| formula | space group | functional | states at the Fermi level [per eV per atom] |
|---|---|---|---|
| FePt2Ag | R-3m | r2SCAN | 0.55 |
| Rh8Pt2Al | C2/m | r2SCAN | 1.14 |
| ErCo9Si2 | I41/amd | r2SCAN | 0.80 |
| Cr2Pd3Pt3 | Pmmm | r2SCAN | 1.27 |
| ZrNbMoIr | F-43m | r2SCAN | 0.32 |
| Y3AgAl3 | C2/m | r2SCAN | 0.60 |
| In12Sn3Bi | P4/mmm | r2SCAN | 0.45 |
| MnNi5As | P4/mmm | r2SCAN | 0.67 |